According to CHGNet 0.3.0 (machine-learned potential), TaW3Mo2 (Cm, no. 8) has a volume per atom of 16.4 A^3/atom.
According to DFT (LDA), TiWCN (P3m1, no. 156) has a volume per atom of 9.9 A^3/atom.